Simulation summary

## Zr5TiNbBi (Amm2, No. 38)
r2SCAN+SOC results
ΔHf: -0.04 eV per atom

## Sr2ScCuO6 (Fm-3m)
MS2 results
remark: doubtful: it includes the strain energy of another functional's geometry
ΔHf: -2.14 eV per atom

## Hf2TiMoSi2 (P2_1/m, No. 11)
DFT (PBEsol) results
ΔHf: -0.77 eV per atom

## B6AlInSb6As2 (Fmm2, No. 42)
hybrid DFT (HSE06) results
remark: doubtful: it includes the strain energy of another functional's geometry
ΔHf: 0.26 eV per atom